Computed values

At the r²SCAN level, Li$_3$Nb$_4$ (P6/mmm, #191) shows a formation energy per atom of 0.4 eV per atom.